| crystal | symmetry | theory | result |
|---|---|---|---|
| GaMgSb | No. 62 | r²SCAN | average on-site IFC (Mg) 51 N/m; average on-site IFC (Ga) 31 N/m; average on-site IFC (Sb) 76 N/m |
| Cs2Ge2Hg3S8 | No. 2 | r2SCAN+rVV10 | average on-site IFC (Cs) 24 N/m; average on-site IFC (Hg) 107 N/m; average on-site IFC (Ge) 262 N/m; average on-site IFC (S) 127 N/m |
| praseodymium sesquioxide (Pr2O3) | No. 206 | r²SCAN | average on-site IFC (Pr) 217 N/m; average on-site IFC (O) 135 N/m |
| strontium zirconium selenide (SrZrSe3) | No. 62 | r2SCAN+rVV10 | average on-site IFC (Sr) 57 N/m; average on-site IFC (Zr) 144 N/m; average on-site IFC (Se) 101 N/m |
| ε-vanadium oxyphosphate | No. 9 | r²SCAN | average on-site IFC (V) 629 N/m; average on-site IFC (P) 938 N/m; average on-site IFC (O) 347 N/m |
| CuGaHg2Se4 | No. 121 | r2SCAN+rVV10 | average on-site IFC (Cu) 61 N/m; average on-site IFC (Hg) 71 N/m; average on-site IFC (Ga) 139 N/m; average on-site IFC (Se) 126 N/m |
| KAmSe4 | P4/nbm | r2SCAN+rVV10 | average on-site IFC (K) 32 N/m; average on-site IFC (Am) 105 N/m; average on-site IFC (Se) 98 N/m |
| rhombohedral perovskite LaNiO3 | - | r2SCAN+U | average on-site IFC (La) 157 N/m; average on-site IFC (Ni) 344 N/m; average on-site IFC (O) 132 N/m |
| CoGa2Se4 | No. 82 | r²SCAN | average on-site IFC (Co) 129 N/m; average on-site IFC (Ga) 152 N/m; average on-site IFC (Se) 133 N/m |
| InMgO4V | No. 91 | r2SCAN+U | average on-site IFC (Mg) 175 N/m; average on-site IFC (In) 289 N/m; average on-site IFC (V) 320 N/m; average on-site IFC (O) 210 N/m |
| YBiMg2O6 | R3 | r²SCAN | average on-site IFC (Y) 235 N/m; average on-site IFC (Bi) 471 N/m; average on-site IFC (Mg) 160 N/m; average on-site IFC (O) 183 N/m |
| TiNi2Cu | Pmmn | r²SCAN | average on-site IFC (Ti) 153 N/m; average on-site IFC (Ni) 133 N/m; average on-site IFC (Cu) 144 N/m |
| Cs2GeSe4 | C2/m | r2SCAN+rVV10 | average on-site IFC (Cs) 26 N/m; average on-site IFC (Ge) 225 N/m; average on-site IFC (Se) 104 N/m |
| CaLa4Si3O13 | P63 | r²SCAN | average on-site IFC (Ca) 125 N/m; average on-site IFC (La) 193 N/m; average on-site IFC (Si) 745 N/m; average on-site IFC (O) 251 N/m |
| AlBO4Sn | No. 62 | r²SCAN | average on-site IFC (Al) 326 N/m; average on-site IFC (Sn) 177 N/m; average on-site IFC (B) 624 N/m; average on-site IFC (O) 333 N/m |
| CsLaS2 | No. 166 | r2SCAN+rVV10 | average on-site IFC (Cs) 32 N/m; average on-site IFC (La) 123 N/m; average on-site IFC (S) 74 N/m |